Calculated properties

the gas-phase dissociative ionization e⁻ + SiCl3I → SiCl3 + I⁺ + 2 e⁻; CCSD(T)//ωB97X-D3(BJ) (remark: not checked against measurements); thermochemical threshold energy at 0 K: 13.32 eV
dissociation of an isolated SeH(SH) molecule into Se(SH) and H⁻ upon capture of a free electron; PBE0-D3(BJ)//ωB97X-D3(BJ) (remark: not checked against measurements); thermochemical threshold energy at 0 K: 2.16 eV
gas-phase dissociative ionization e⁻ + AlH(OSiMe3) → Al(OSiMe3) + H⁺ + 2 e⁻; B2GP-PLYP-D3(BJ)//ωB97X-D3(BJ) (remark: not checked against measurements); thermochemical threshold energy at 0 K: 14.98 eV
the gas-phase ion-pair formation e⁻ + CoOCl2 → CoOCl⁺ + Cl⁻ + e⁻; ωB97M-V//ωB97X-D3(BJ) (remark: not checked against measurements; a ground state's spin is unsure); thermochemical threshold energy at 0 K: 9.16 eV
the gas-phase dissociative electron attachment e⁻ + TaCl3(NH2) → TaCl2(NH2)⁻ + Cl; PBE0-D3(BJ)//ωB97X-D3(BJ) (remark: not checked against measurements; a ground state's spin is unsure); thermochemical threshold energy at 0 K: 3.70 eV
the gas-phase dissociative electron attachment e⁻ + Cu(CO)3 → Cu(CO)2⁻ + CO; ωB97M-V//ωB97X-D3(BJ) (remark: not checked against measurements); thermochemical threshold energy at 0 K: 0.17 eV
gas-phase electron–GaBrI collision process yielding the GaBr⁺ fragment ion, a neutral I atom and 2 free electrons; CCSD(T)//ωB97X-D3(BJ) (remark: not checked against measurements); thermochemical threshold energy at 0 K: 10.48 eV
gas-phase electron–GeBr₂I collision process yielding the GeBrI⁺ fragment ion, a neutral Br atom and 2 free electrons; ωB97M-V//ωB97X-D3(BJ) (remark: not checked against measurements); thermochemical threshold energy at 0 K: 10.75 eV
gas-phase ion-pair formation e⁻ + SiMeI3 → SiMeI2⁺ + I⁻ + e⁻; r²SCAN-D4//ωB97X-D3(BJ) (remark: not checked against measurements); thermochemical threshold energy at 0 K: 6.95 eV
Br⁻ + CF₂BrCF₂⁺ ion-pair channel of gas-phase CF₂BrCF₂Br under electron impact, parent molecule: 1,2-dibromotetrafluoroethane; B2GP-PLYP-D3(BJ)//ωB97X-D3(BJ) (remark: not checked against measurements); thermochemical threshold energy at 0 K: 8.32 eV
dissociative attachment process e + MoH₂F → H + MoHF⁻ in the gas phase; B2GP-PLYP-D3(BJ)//ωB97X-D3(BJ) (remark: not checked against measurements); thermochemical threshold energy at 0 K: 1.28 eV
gas-phase dissociative ionization e⁻ + Nb(NEt2) → Nb + NEt2⁺ (rearranged) + 2 e⁻; PBE0-D3(BJ)//ωB97X-D3(BJ) (remark: not checked against measurements); thermochemical threshold energy at 0 K: 8.49 eV
gas-phase dissociative ionization e⁻ + SiH(OMe) → SiH⁺ + OCH3 + 2 e⁻; PBE0-D3(BJ)//ωB97X-D3(BJ) (remark: not checked against measurements); thermochemical threshold energy at 0 K: 12.49 eV
the gas-phase dissociative ionization e⁻ + TaFCl4 → TaFCl3⁺ + Cl + 2 e⁻; B2GP-PLYP-D3(BJ)//ωB97X-D3(BJ) (remark: not checked against measurements); thermochemical threshold energy at 0 K: 11.06 eV
gas-phase dissociative ionization e⁻ + SnMe2(OH) → SnMe(OH)⁺ + CH3 + 2 e⁻; ωB97M-V//ωB97X-D3(BJ) (remark: not checked against measurements); thermochemical threshold energy at 0 K: 9.50 eV
the gas-phase dissociative ionization e⁻ + MoOBr2 → MoBr2 + O⁺ + 2 e⁻; r²SCAN-D4//ωB97X-D3(BJ) (remark: not checked against measurements); thermochemical threshold energy at 0 K: 20.44 eV
dissociative attachment process e + SiHF₂ → H + SiF₂⁻ in the gas phase; CCSD(T)//ωB97X-D3(BJ) (remark: not checked against measurements); thermochemical threshold energy at 0 K: 1.48 eV
the gas-phase dissociative ionization e⁻ + SnCl2Br → SnCl2 + Br⁺ + 2 e⁻; B2GP-PLYP-D3(BJ)//ωB97X-D3(BJ) (remark: not checked against measurements); thermochemical threshold energy at 0 K: 12.95 eV
gas-phase dissociative ionization e⁻ + MoMeCl4 → MoCl4⁺ + CH3 + 2 e⁻; ωB97M-V//ωB97X-D3(BJ) (remark: not checked against measurements); thermochemical threshold energy at 0 K: 9.89 eV
gas-phase electron–RuF₆ collision process yielding the RuF₅⁺ fragment ion, a neutral F atom and 2 free electrons; B2GP-PLYP-D3(BJ)//ωB97X-D3(BJ) (remark: not checked against measurements); thermochemical threshold energy at 0 K: 13.92 eV
the gas-phase ion-pair formation e⁻ + Si(OMe)2(OtBu) → Si(OMe)(OtBu)⁺ + OCH3⁻ + e⁻; B2GP-PLYP-D3(BJ)//ωB97X-D3(BJ) (remark: not checked against measurements); thermochemical threshold energy at 0 K: 9.47 eV
F⁻ + ZrF₃(NH₃)⁺ ion-pair channel of gas-phase ZrF₄(NH₃) under electron impact; PBE0-D3(BJ)//ωB97X-D3(BJ) (remark: not checked against measurements); thermochemical threshold energy at 0 K: 9.36 eV
the gas-phase dissociative electron attachment e⁻ + InH3(AsH3) → InH2(AsH3) + H⁻; r²SCAN-D4//ωB97X-D3(BJ) (remark: not checked against measurements); thermochemical threshold energy at 0 K: 2.29 eV
gas-phase dissociative electron attachment e⁻ + AcOEt → CH3CHOC(O)CH3⁻ + H, parent molecule: ethyl acetate; ωB97M-V//ωB97X-D3(BJ) (remark: not checked against measurements); thermochemical threshold energy at 0 K: 3.69 eV